DFT results

| crystal | space group | case | theory | remark | result |
|---|---|---|---|---|---|
| SrZrSb | I4/mmm | +3.6% biaxial strain in the (001) plane | MACE-MPA-0 (machine-learned potential) | - | E(ε) − E(0) 20.56 meV per atom; avg. in-plane stress (+ = tension) 2.969 GPa |
| alpha-BaCu2Se2 | - | (001) biaxial strain, ε_∥ = +2.4%, ε_⊥ = 0 | r²SCAN | doubtful | E(ε) − E(0) 9.998 meV per atom |